{"formula": "Ni5GeS2", "sg": "I4/mmm, #139", "case": "2D sheet, 2 layers thick", "xc": "HISS", "average DOS within approximately ±0.2 eV of the Fermi level [states/eV per atom]": 0.353}
{"formula": "AuPt2", "case": "film with its surfaces parallel to the (0001) planes, thickness ≈ 14 Å, indexed as {111} in the underlying cubic cell, Pd substituted for the outermost Pt", "xc": "LDA", "average DOS within approximately ±0.2 eV of the Fermi level [states/eV per atom]": 1.085}
{"formula": "Al2Ru3Mo (110) surface", "sg": "P4/mmm, #123", "case": "8.4 Å thick", "xc": "PBEsol", "average DOS within approximately ±0.2 eV of the Fermi level [states/eV per atom]": 0.747}
{"formula": "WSi2C3", "case": "film with its surfaces parallel to the (010) planes, thickness t ≈ 14 Å (ordered-cell indices)", "xc": "vdW-DF3-opt1", "average DOS within approximately ±0.2 eV of the Fermi level [states/eV per atom]": 0.321}
{"formula": "MnGeTe3", "sg": "R-3", "xc": "mBEEF", "average DOS within approximately ±0.2 eV of the Fermi level [states/eV per atom]": 0.373, "spin polarisation near the Fermi level [%]": 99.43, "max. atomic spin moment ms [μ_B]": 4.150}
{"formula": "CuSr", "case": "film with its surfaces parallel to the (11-20) planes, thickness ≈ 8 Å", "xc": "PBEsol", "average DOS within approximately ±0.2 eV of the Fermi level [states/eV per atom]": 0.526}
{"formula": "Mn5Ta4Ti", "sg": "P4/mmm, #123", "xc": "HSE06", "average DOS within approximately ±0.2 eV of the Fermi level [states/eV per atom]": 0.200}
{"formula": "SnPt8", "sg": "I4/mmm, #139", "xc": "HSE12s", "average DOS within approximately ±0.2 eV of the Fermi level [states/eV per atom]": 0.769}
{"formula": "Pd3Te2 (100) surface", "sg": "Cmcm, #63", "case": "3.9 Å thick", "xc": "BEEF-vdW", "average DOS within approximately ±0.2 eV of the Fermi level [states/eV per atom]": 0.620}
{"formula": "CoTa5 (100) surface", "sg": "Cmmm, #65", "case": "9.1 Å thick", "xc": "PBEsol", "average DOS within approximately ±0.2 eV of the Fermi level [states/eV per atom]": 0.960}
{"formula": "Al5GaNi6 (010) surface", "sg": "Cmmm, #65", "case": "12.2 Å thick", "xc": "LDA", "average DOS within approximately ±0.2 eV of the Fermi level [states/eV per atom]": 0.456}
{"formula": "GaCr2C", "sg": "R-3m, #166", "xc": "LDA", "average DOS within approximately ±0.2 eV of the Fermi level [states/eV per atom]": 1.115, "average Fermi velocity [10⁵ m/s]": 2.228, "spin polarisation near the Fermi level [%]": -3.25, "max. atomic spin moment ms [μ_B]": 0.502}